First-principles data

Calculations on a neutral nickel antisite on the iridium site (Ni$_{\mathrm{Ir}}$) in Ir$_{3}$NiB$_{3}$ (space group R$\bar{3}$) (28-site supercell) with r²SCAN yield a density of states within about 0.4 eV of the Fermi level of 0.355 states/eV per atom.
Calculations on bismuth at the silicon position (Bi$_{\mathrm{Si}}$) (next to 4 Si and 4 Zr) in ZrSi$_{2}$ (space group C2/c) (substituted fraction x = 1/20) with r²SCAN yield a density of states within about 0.4 eV of the Fermi level of 0.309 states/eV per atom.
With rVV10, we obtain for Sn$_{3}$Se$_{4}$ (space group C2/m) a density of states within about 0.4 eV of the Fermi level of 0.511 states/eV per atom.
Calculations on a neutral platinum monovacancy (V$_{\mathrm{Pt}}$) in YPt$_{2}$Zn (space group P4/mmm) (32-site supercell) with OFR2 yield a density of states within about 0.4 eV of the Fermi level of 0.287 states/eV per atom.
With r²SCAN, we obtain for a neutral tantalum monovacancy (V$_{\mathrm{Ta}}$) in TaRh (space group P4/nmm) (32-site supercell) a density of states within about 0.4 eV of the Fermi level of 0.808 states/eV per atom.
With MS1, we obtain for a neutral N interstitial in Hf2Te3 (space group R-3) (30-atom cell) a density of states within about 0.4 eV of the Fermi level of 0.425 states/eV per atom.
With r²SCAN, we obtain for antimony at the gold position (Sb$_{\mathrm{Au}}$) in A15 V$_{3}$Au (25% Sb doping) a density of states within about 0.4 eV of the Fermi level of 1.139 states/eV per atom.
Calculations on MnCoO$_{4}$ (space group Imma) with r²SCAN (remark: doubtful: the average over energy may be far from the value at the Fermi level itself, and can even change the other way) yield a density of states within about 0.4 eV of the Fermi level of 0.216 states/eV per atom and a spin polarisation near the Fermi level of -90.77 %.
With r²SCAN, we obtain for Pb substituting for Bi in PtPd4Bi (space group C2/m) (1 in 6) a density of states within about 0.4 eV of the Fermi level of 0.747 states/eV per atom.
With r²SCAN+SOC, we obtain for a neutral tantalum monovacancy (V$_{\mathrm{Ta}}$) in Mg$_{3}$TiTa$_{3}$N$_{8}$ (space group R$\bar{3}$m) (30-site supercell) a density of states within about 0.4 eV of the Fermi level of 0.204 states/eV per atom.
Calculations on a neutral carbon antisite on the nitrogen site (C$_{\mathrm{N}}$) in Hf$_{4}$TiCN$_{4}$ (space group I4/m) (30-site supercell) with r²SCAN+SOC yield a density of states within about 0.4 eV of the Fermi level of 0.288 states/eV per atom.
Calculations on VRhSb (space group F$\bar{4}$3m) with HSE12 yield a density of states within about 0.4 eV of the Fermi level of 0.491 states/eV per atom, a spin polarisation near the Fermi level of 14.51 % and a largest spin moment on one atom of 1.933 μB.